DFT results

| crystal | space group | system | theory | remark | result |
|---|---|---|---|---|---|
| Y4SnSbS2 | P2/m | -2.4% (010) biaxial strain, out-of-plane dimension fixed | HSE06 | - | density of states within about 0.2 eV of the Fermi level 0.261 states/eV per atom; energy relative to the unstrained cell 16.29 meV/atom; mean in-plane stress, positive in tension -4.555 GPa |
| Ru4Al5Ge | Cmmm | - | r2SCAN | - | density of states within about 0.2 eV of the Fermi level 0.194 states/eV per atom |
| Y2TiIrSi2 | P-4m2 | with the lattice vectors of Y2TiCoSi2 | revTPSS | - | density of states within about 0.2 eV of the Fermi level 1.111 states/eV per atom |
| TaAg5 | P-62m | - | vdW-DF-cx | - | density of states within about 0.2 eV of the Fermi level 0.429 states/eV per atom |
| MgGe2 | R-3m | - | LDA (VWN) | - | density of states within about 0.2 eV of the Fermi level 0.268 states/eV per atom; mean Fermi velocity 7.913 10⁵ m/s |
| Nb2Pd3Ag | P4mm | - | r2SCAN | - | density of states within about 0.2 eV of the Fermi level 0.639 states/eV per atom |
| Zr4RuPd | P4/mmm | - | mBEEF | - | density of states within about 0.2 eV of the Fermi level 0.778 states/eV per atom |
| InB4NP4 | R3m | - | AM05 | - | density of states within about 0.2 eV of the Fermi level 0.134 states/eV per atom |
| LaAgSbF | P4/nmm | - | MS-B86bl | - | density of states within about 0.2 eV of the Fermi level 0.033 states/eV per atom |
| Ga4AlN2As3 | R3m | +2% (0001) biaxial strain, out-of-plane dimension fixed | LDA | - | density of states within about 0.2 eV of the Fermi level 0.072 states/eV per atom |
| Fe3Ag5CoNi | Pm | - | r2SCAN | - | density of states within about 0.2 eV of the Fermi level 0.619 states/eV per atom; spin polarisation near the Fermi level -61.96 %; largest spin moment on one atom 3.115 μB |
| Ru7Rh2Ni | P3m1 | biaxial ε_∥ = -1.5%, (0001) plane | MS-B86bl | - | density of states within about 0.2 eV of the Fermi level 0.912 states/eV per atom |
| Al2GaP3 | Immm | - | PBEsol | - | density of states within about 0.2 eV of the Fermi level 0.430 states/eV per atom |
| ordered RhIn0.2Al0.8 | P4/mmm | - | LDA | - | density of states within about 0.2 eV of the Fermi level 0.268 states/eV per atom |
| Lu2Cr2C3 | C2/m | biaxial ε_∥ = +1.6%, (100) plane | r2SCAN | doubtful: the average over energy may be far from the value at the Fermi level itself, and can even change the other way | density of states within about 0.2 eV of the Fermi level 0.589 states/eV per atom |
| CuZnAs | P63mc | -4.5% biaxial strain in the (11-20) plane | revTPSS | - | density of states within about 0.2 eV of the Fermi level 0.090 states/eV per atom |
| Sr3PtIn3Sn2 | P-62m | uniaxial [0001] strain of +0.5% | mBEEF | - | density of states within about 0.2 eV of the Fermi level 0.367 states/eV per atom |
| Mg2Ni2Si3 | C2/m | uniaxial [100] strain of +2% | LDA | - | density of states within about 0.2 eV of the Fermi level 0.298 states/eV per atom |
| NiAg2Sn4 | C2/m | - | r2SCAN+rVV10 | - | density of states within about 0.2 eV of the Fermi level 0.351 states/eV per atom |
| TaWV2C4 | C2/m | with the lattice vectors of ZrWV2C4 | r2SCAN | doubtful: the average over energy may be far from the value at the Fermi level itself, and can even change the other way | density of states within about 0.2 eV of the Fermi level 0.443 states/eV per atom |
| Np | P4/nmm | biaxial ε_∥ = +1.2%, (001) plane | r2SCAN | - | density of states within about 0.2 eV of the Fermi level 2.016 states/eV per atom; mean Fermi velocity 2.176 10⁵ m/s; energy relative to the unstrained cell 9.120 meV/atom; mean in-plane stress, positive in tension 6.174 GPa |
| Fr2AgCl6 | Fm-3m | - | r2SCAN | - | density of states within about 0.2 eV of the Fermi level 0.627 states/eV per atom |
| Ag2Cu2CrTe4 | C2/m | with the lattice vectors of Na2Cu2CrTe4 | PBEsol | - | density of states within about 0.2 eV of the Fermi level 0.310 states/eV per atom; spin polarisation near the Fermi level 21.72 %; largest spin moment on one atom 3.109 μB |
| LaIr3Ni2 | P6/mmm | - | HSE06 | - | density of states within about 0.2 eV of the Fermi level 0.489 states/eV per atom |